DFT results

Calculations on P on the O site (P_{O}) (site 7 of 7) in triclinic CsHS2O7 [P-1, #2] (substituted fraction x = 1/28) with N12-SX (remark: doubtful) yield a calculated widest gap near the Fermi level of 2.834 eV.

Calculations on a neutral vacant Ge site (Va_{Ge}) in rhombohedral SnGeBi2Te5 [R3m, #160] (cell size N_atoms = 36) with HSE06 yield a calculated widest gap near the Fermi level of 0.297 eV and a calculated gap between filled and empty levels of 0.073 eV.

Calculations on chalcopyrite zinc tin phosphide [I-42d, #122] with DD-r²SCANH yield a calculated widest gap near the Fermi level of 1.649 eV and a calculated gap between filled and empty levels of 1.649 eV. Experiment gives it a band gap of 1.66 eV.

With HSE06, we obtain for Hg on the Li site (Hg_{Li}) in orthorhombic LiBeSb [Cmc2_1, #36] (substituted fraction x = 1/8) a calculated widest gap near the Fermi level of 0.633 eV and a calculated gap between filled and empty levels of 0.000 eV.

With HSE06, we obtain for a neutral vacant Bi site (Va_{Bi}) in trigonal Na3Ba3PBi2 [P31m, #157] (cell size N_atoms = 27) (remark: doubtful: the moment doesn't fit the electron count, so bands are partly filled on this k-mesh) a calculated widest gap near the Fermi level of 0.477 eV, a calculated gap between filled and empty levels of 0.000 eV, a net spin moment of the cell of 0.750 μB and a largest spin moment on one atom of 0.043 μB.

Calculations on a 2D sheet of CaTlTeI with PBEsol yield a calculated widest gap near the Fermi level of 2.418 eV and a calculated gap between filled and empty levels of 2.418 eV.

With PBEsol, we obtain for Sr substituting for Ba in Ba2Nb2O7 [C2/m] (1 in 6) a calculated widest gap near the Fermi level of 4.344 eV and a calculated gap between filled and empty levels of 4.344 eV.

With B3PW91, we obtain for neutral antisite Ga on the In sublattice (Ga_{In}) (site 3 of 3) in orthorhombic In3Ga5Sb8 [Pmm2, #25] (cell size N_atoms = 32) a calculated widest gap near the Fermi level of 0.394 eV and a calculated gap between filled and empty levels of 0.394 eV.